Compound, Space group, Case, Functional, Remark, Result
bare Mo(110) versus amorphous Si3N4 with 4.3 NH2 and 4.3 NH per nm², -, "initial uptake of MoCl5 after the inhibitor 1,3-dimethylimidazol-2-ylidene (100 Pa; a layer with a one-molecule gap in each cell wherever it stays), precursor pressure of 10 Pa", transition-state theory on rev-vdW-DF2//r2SCAN+rVV10 (no better than guessing on published processes), "this method missed its lab check on sticking probabilities; first steps on ideal surfaces, not a film's selectivity; one patch of a glass that a learned potential made; the slab has a lower form; this approach missed its lab check on selectivity; uptake on Mo(110) may be too high; uptake on Si3N4 may be too high", log10 of the relative uptake rate on Mo(110) versus Si3N4 at 250 °C 0.0; log10 of the relative uptake rate on Mo(110) versus Si3N4 at 400 °C 0.5
the aqueous equilibrium [Pb(NO3)(H2O)4]⁺ ⇌ [Pb(NO3)(OH)(H2O)3] + H⁺, -, "ligand, in any protonation state: nitrate", r2SCAN-D4/SMD//B3LYP-D4 with 12 explicit outer waters, the same calculation in ωB97M-V/SMD missed its lab check; the method's mean absolute error on like measurements is 2.6 log units, pK_a at 25 °C 3.2
the aqueous cleavage of the Si-Si bond of Si(SiH3)2(OH)-SiH3 (a cluster model of silicon) by HF2⁻, -, "no further explicit waters, etchant at 1 mol/L, associative path", LC-ωPBE-D3(BJ)/SMD//B3LYP-D4, "this method missed its lab check; with so few waters the separated reactants lie too high, so the etchant seems too reactive", "Δ‡G at 25 °C (greatest increase from the reactants or any preceding local minimum) 86.5 kJ/mol; log10 k (Eyring, per bond, k in s⁻¹, 25 °C, 1 M etchant) -2.4"
clean (100) surface of MgO, -, "N atom (in C2H6N; bonded to 2 C, and to Mg of the surface) of the adsorbed product of the step SiMe3(NMe2) → SiMe3* + NMe2*, at a coverage of 0.71/nm²", PBEsol ΔSCF on r2SCAN+rVV10 geometries, not checked against measurements; the product may have lower forms, XPS chemical shift of N 1s with respect to N bonded to 2 C and one Si in gaseous (dimethylamino)trimethylsilane -3.20 eV
N on O's site in amorphous In-Ga-Zn oxide (In:Ga:Zn = 1:4:1), -, "at an O site originally bonded to Ga at 1.85 Å, Ga at 1.90 Å, Ga at 2.13 Å, Zn at 2.20 Å, Fermi level at the conduction band minimum, against ½N2 and ½O2", HSE06 (relaxed in HSE06), "a learned potential made the glass; not checked against measurements, and a related check on crystals missed; one site in one model; includes a lasting rearrangement of the glass", ΔEf (charge +1) 5.32 eV
substitutional Mn on Ti sites at the (011) twin boundary in C54 TiSi2, -, "solute loading 3.53 atoms nm⁻², a the shortest axis, c the longest", r2SCAN + Landauer transport, this method missed its lab check on pure metals' clean boundaries; the solute hardly binds there; the solute's site lies off the boundary plane; what a magnetic solute adds depends strongly on the functional; the functionals differ on the solute's moment; may not be converged, spin-up RA product 5.32 fΩ m²; spin-down specific resistance 2.15 fΩ m²
acetone adsorbed on amorphous HfO2 with 6.7 OH per nm², -, "coverage 0.84 per nm², intact", r2SCAN+rVV10, "not checked against measurements; one small patch, and a learned potential made the glass; a bond of the surface opens", "E_slab+ads − E_slab − E_ads,free -1.11 eV"
bixbyite In2O3, Ia-3, "W on In's site next to a vacancy of In, charge 0, on the In site with 6 O at 2.18 Å and the In site with 6 O at 2.13 to 2.23 Å, atom: O with 1 W at 1.81 Å and 2 In at 2.25 to 2.48 Å, 1.8 Å from the defect", PBEsol ΔSCF on r2SCAN geometries, such values missed their lab check, "EB(O 1s) − EB(O 1s, perfect crystal) 0.81 eV"
am-Ta50Si20N30, -, spin-restricted, RPBE on rescaled r2SCAN cells, not checked against measurements; a learned potential made the glass, "mass density, ρ 11.92 g cm⁻³"
CHOH* on Si/Ti-terminated Ti5Si3(0001), -, -, rev-vdW-DF2, the program warned about an electronic state, minimum bond length from adsorbed-species carbon to surface titanium 2.10 angstrom; minimum bond length from adsorbed-species hydrogen to surface titanium 2.06 angstrom; minimum bond length from adsorbed-species oxygen to surface titanium 2.10 angstrom; C–H bond length in the adsorbate 1.14 angstrom; C–O bond length in the adsorbate 1.50 angstrom; O–H bond length in the adsorbate 0.98 angstrom
a-Al2O3 surface at a coverage of 7.2 F nm⁻², -, "etch step *AlF + HF(g) → *AlF-F + H (on 1 O) (HF splitting its H-F bond), at a site with one Al that starts bonded to F at 1.78, O at 1.80, O at 1.88, O at 1.88 and O at 1.88 Å, 1.11 nm² cell", transition-state theory on HSE06-D3(BJ)//r2SCAN+rVV10, "not checked against measurements; a lower path may exist; a surface atom is also pulled from its site; one patch of a glass that a learned potential made; one site of one small amorphous model; the surface is metastable, as it has a lower form", common logarithm of the rate coefficient in s⁻¹ for crossing the barrier from the adsorbed state at 25 °C 6.2; common logarithm of the rate coefficient in s⁻¹ for crossing the barrier from the adsorbed state at 250 °C 9.2; common logarithm of the rate coefficient in s⁻¹ for crossing the barrier from the adsorbed state at 600 °C 10.8
a-SiO2 functionalized with OH at 4.1 groups/nm², -, "surface O atom (bonded to Si, and to Si of the adsorbate; 0.5 Å below the adsorbate-free surface's top heavy atom; one of 2 alike) beside the adsorbed product of the step O-H* + O-Si(SiCl3)Cl2* → (O)2Si(SiCl3)Cl* + HCl (earlier: Si2Cl6 binds at O-H and loses Cl as HCl; SiCl3 = trichlorosilyl), at a coverage of 0.69/nm²", r2SCAN+rVV10, "one small patch, and a learned potential made the glass; the surface is metastable, as it has a lower form; the product may have lower forms", d(O–Si) 1.63 angstrom; interatomic distance of the O-Si bond (substrate to adsorbate) 1.64 angstrom
"NH2/NH-terminated amorphous Si3N4 (4.3 NH2/nm², 4.3 NH/nm²)", -, "reaction N-H* + MoO2Cl2 → N-MoO2Cl* + HCl at a full inhibitor layer of butanoic acid (bound by nPrCOOH + NH2* → C4H7O2* + NH3; 4.3 per nm²), 1.16 nm² supercell, gas pressure 10 Pa", transition-state theory on HSE06-D3(BJ)//r2SCAN+rVV10, not checked against measurements; its edge-sharing tetrahedra may be unusually reactive; one patch of a glass that a learned potential made; the slab has a lower form; with estimated vibrations, "log10(net TOF / s⁻¹) at 250 °C, without competing reactions -4.2; log10(net TOF / s⁻¹) at 400 °C, without competing reactions -3.4; log10(net TOF / s⁻¹) at 550 °C, without competing reactions -2.8"
"atomic Cl adsorbed on Ir(111), with a quarter layer of O in fcc hollows (2×2)", -, coverage 0.98 per nm², rev-vdW-DF2, -, "min. d(Cl–Ir), adsorbate Cl to surface Ir 2.30 angstrom"
hexagonal La2O3, P-3m1, "H on O's site, on the 1a site with 6 La + 6 O neighbours at a mean 2.94 Å", HSE, -, nearest-neighbor H-La distance (charge state +1) 2.82 angstrom; H dopant offset from the lattice site at q = +1 0.00 angstrom; nearest-neighbor H-La distance (charge state 0) 2.81 angstrom; H dopant offset from the lattice site at q = 0 0.00 angstrom
gas-phase reaction ZnH → Zn + H, -, -, r2SCAN-D4//PBE0-D3(BJ), -, bond dissociation enthalpy at 298 K 110.6 kJ/mol
gas-phase ligand-exchange reaction HfI4 + AlH3 → HfHI3 + AlH2I, -, -, r2SCAN-D4//ωB97X-D3(BJ), not checked against measurements, H(products) − H(reactants) at 298 K 38.3 kJ/mol
Ni, Fm-3m, Ge on Ni's site, GGA-PBEsol, the same calculation in RPBE missed its lab check, "V_rel 2.2 Å^3; rate of change of formation energy with (111) in-plane biaxial tensile strain -44 meV/%; ∂E_form/∂ε for [100] uniaxial loading with free lateral relaxation, tensile strain positive -8 meV/%"
hcp Ru(0001) / Zr-terminated CrB-type ZrSi(010) junction, -, "stack given from the bottom upwards, 15:7 matched surface cells, coherency strain up to 2.1%, azimuthal misorientation 5° between successive crystals' close-packed rows", r²SCAN, an idealized interface, lower ruthenium net Bader charge per unit area -3.5 e/nm²; Bader-partitioned net charge per unit area of the upper ZrSi 3.5 e/nm²
aqueous [Fe(C2H6NO)(H2O)4]²⁺ ion, -, "octahedral, sextet, ligand bound by 1 alcohol O and 1 amine N; ligand, in any protonation state: ethanolamine", B3LYP-D4/C-PCM with 12 explicit outer waters, -, mean bond length from Fe to the ligand's alcohol O 1.914 Å; average distance from iron to the coordinated amino nitrogen 2.162 angstrom; average Fe–OH₂ bond length 2.079 angstrom; H-bond count with outer waters (solute as donor) 8; number of H-bonds accepted by the solute from the outer waters 3
the gas-phase reaction IrH(CO)4 → Ir(CO)4 + H, -, -, a collision-limit estimate on r2SCAN-D4//PBE0-D3(BJ) with Lindemann falloff, not checked against measurements, "log₁₀ kub (s⁻¹), upper bound at T = 300 °C and p(N2) = 100 Pa -10.5"
the gas-phase dissociation Ta(NtBu)H⁻ → Ta(NtBu)⁻ + H, -, -, ωB97M-V//ωB97X-D3(BJ), not checked against measurements, ΔE_diss(0 K) 3.20 eV
trifluoroacetylacetone (enol) adsorbed on bare Co(0001), -, "not dissociated, surface concentration 1.19E14 cm-2", r2SCAN+rVV10, -, net QTAIM charge of the adsorbate -1.02 e; ΔWF on adsorption -0.76 eV; absolute value of the Hirshfeld magnetic moment on the adsorbate 0.10 μB
"Si(100)-p(2×2) (clean, buckled dimers)", -, "I atom (bonded to Si) of intact adsorbed SiH2I2, at a coverage of 0.85/nm²", PBEsol ΔSCF on r2SCAN+rVV10 geometries, "its lab check passed, but had no case like this; at best metastable, as a reacted form is lower", binding energy Eb of the iodine 3d5/2 level with respect to the vacuum level of the surface without adsorbates (calibrated to one measured line) 625.49 eV
clean W(110) single-crystal surface, -, "ordered monolayer of the phosphonic acid C6H7O3P (R-PO(OH)2 → RPO3* + H2, R = phenyl), areal density 4.04 nm⁻², 2-molecule supercell", optB88-vdW on rev-vdW-DF2 geometries, not checked against measurements, energy of reaction per attached molecule starting from the unfunctionalised substrate and the gas (negative if downhill) -4.00 eV
the reaction CH3CHCH2* → CH2CHCH2* + H* on Al/Rh-terminated RhAl(110), -, -, rev-vdW-DF2, -, transition-state C–H bond length for the bond being broken 1.55 angstrom; modulus of the imaginary harmonic frequency of the transition structure on a rigid slab 877 1/cm; net Bader charge on the adsorbate in the activated complex -0.20 e; E_ZPE(TS) − E_ZPE(IS) -0.15 eV
gas-phase reaction [Cu(NMe2)]2 → 2 Cu(NMe2), -, -, PBE0-D3(BJ), not checked against measurements, ΔH_diss(298 K) 238.9 kJ/mol; reaction entropy at 298 K and 1 bar 197 J/(mol K)
the reaction Al(N(CH3)2)* + H* → Al* + HN(CH3)2* on Al-terminated RuAl(100), -, -, RPBE//rev-vdW-DF2, -, activation energy relative to the separately adsorbed reactants 1.81 eV
monoclinic ZrO2 (P21/c) alloyed with Si at 3.12% of the metal sites, -, "stress-free, Zr31SiO64 SQS supercell, one configuration", r2SCAN+rVV10, -, average QTAIM atomic charge of Si 3.28 e; average QTAIM atomic charge of Zr 2.68 e; average QTAIM atomic charge of O -1.35 e
amorphous oxide with a metal composition of In:Ga:Zn = 1:3:6, -, "O atom (bonded to 1 Ga and 3 Zn; 3.02 Å from the defect) at an O vacancy (charge 0; the missing O was bonded to 4 Zn; nearest metals Zn at 1.6 Å, Zn at 1.7 Å, Zn at 1.8 Å, Zn at 1.9 Å and Zn at 2.7 Å)", r²SCAN, such values missed their lab check; a learned potential made the glass, oxygen-17 quadrupolar coupling C_Q 2.77 MHz; quadrupole asymmetry parameter η 0.37
amorphous indium gallium oxide (In:Ga = 1:2 in atomic ratio) with interstitial hydrogen, -, "sample-averaged, Fermi level at the conduction band minimum (n-type limit), ½H2 reference", HSE06 (relaxed in HSE06), "a learned potential made the glass; the activation energy is too high, to judge by measurements", ΔEf(min) + ΔEm(long-range) for charge state +1 0.59 eV
the gas-phase dissociative electron attachment e⁻ + GeHFCl2 → GeFCl2 + H⁻, -, -, PBE0-D3(BJ)//ωB97X-D3(BJ), not checked against measurements, thermochemical reaction threshold ΔE(0 K) 2.67 eV